DFT (LDA) predicts that YIr2In (#194) has a density of states N(E) averaged over approximately EF ± 0.2 eV of 1.040 states/eV per atom.
DFT-PBEsol predicts that Sc4PtNi2Ga (R-3m) has a density of states N(E) averaged over approximately EF ± 0.2 eV of 0.652 states/eV per atom, an arithmetic mean of the Voigt and Reuss shear moduli of 45.30 GPa, an E_VRH of 120.5 GPa, an elastic stiffness coefficient c11 of 185.8 GPa, an elastic stiffness coefficient c12 of 89.27 GPa and an elastic stiffness coefficient c13 of 80.17 GPa.
DFT-r2SCAN predicts that CuSn6Sb2 (#189) (on the lattice of CuIn6Sb2) (remark: doubtful) has a density of states N(E) averaged over approximately EF ± 0.2 eV of 0.417 states/eV per atom.
DFT-r2SCAN predicts that Mo2Co3Al (#65) (on the lattice of Ti2Co3Al) has a density of states N(E) averaged over approximately EF ± 0.2 eV of 1.079 states/eV per atom.